First-principles data

When randomly placed Cl atoms on N sites in Mo2N (space group I41/amd) (6.2 per 100 lattice sites, or 19% of the N sites) is calculated with PBEsol (remark: the perfect host distorts too; even the perfect host changes shape in PBEsol, so it may not keep this structure; a cell changed shape, which a film might not allow; not fully relaxed), the shortest Cl–Cl distance is 2.61 Å, the smallest separation between any chlorine atom and its nearest nitrogen neighbour is 2.54 Å, the smallest separation between any chlorine atom and its nearest molybdenum neighbour is 2.25 Å, the shortest N–N distance is 2.71 Å, the smallest separation between any nitrogen atom and its nearest molybdenum neighbour is 1.97 Å and the shortest Mo–Mo distance is 2.45 Å.